[r2SCAN+rVV10 with HSE06 band edges] R3m MoS2(0001)/F-43m GaP(110) junction: valence offset (film less substrate) = 0.203 eV, conduction offset (film less substrate) = -0.599 eV
[r2SCAN+rVV10 with HSE06 band edges] R-3c GaF3(10-14)/Ia-3 Sc2O3(110) junction: valence offset (film less substrate) = -2.79 eV, conduction offset (film less substrate) = -0.710 eV
[r2SCAN+rVV10] Pm-3m YMg(100)/I-42m Cu2CdGeTe4(001) (remark: this method failed a lab check: work of separation): work of separation = 2.89 J/m²
[r2SCAN+rVV10] P6/mmm TaB2(10-11) on Pbcn AlTaO4(001): shortest distance across = 1.58 Å, interface dipole = -0.111 eV
[r2SCAN+rVV10 with HSE06 band edges] I4/m Ba2CaWO6(112)/F-43m CdTe(110) junction: valence offset (film less substrate) = -2.70 eV, conduction offset (film less substrate) = 0.252 eV
[r2SCAN+rVV10] P4/mmm MnGa(110) on R-3m Pt2Te3(0001): work of separation = 0.996 J/m², shortest distance across = 2.62 Å, contact potential = -0.132 eV
[r2SCAN+rVV10] Pnma PrScO3(001)/F-43m InP(110): work of separation = 1.37 J/m², shortest distance across = 2.15 Å, interface dipole = -1.53 eV
[r2SCAN+rVV10 with HSE06 band edges] P212121 As2O5(100)/Pm-3m BaSnO3(100) junction: valence offset (film less substrate) = -1.71 eV, conduction offset (film less substrate) = -0.506 eV